{"formula": "PH3 adsorbed on amorphous Si3N4 with 4.3 NH2 and 4.3 NH per nm²", "case": "coverage 0.86 per nm², intact", "xc": "r2SCAN+rVV10", "remark": "one small patch, and a learned potential made the glass; the surface is metastable, as it has a lower form", "closest-contact distance between adsorbate P and surface N atoms not bonded to each other [Å]": 3.05, "maximum adsorption-induced P–H bond length change [Å]": 0.012}